| Formula | Symmetry | Case | Method | Remark | Dissociation barrier of adsorbed H2 (r2SCAN) [eV] | Dissociative adsorption barrier of gas-phase H2 (r2SCAN) [eV] | ETS(H2 dissociation, r²SCAN) [eV] |
|---|---|---|---|---|---|---|---|
| CaIn5O8(100) | F-43m, #216 | - | r²SCAN | on (100), next to In and O | 0.69 | 0.625 | 0.62 |
| rock-salt ZrN | Fm-3m | (100) surface | r²SCAN | on (100), next to Zr | 0.57 | 0.428 | 0.43 |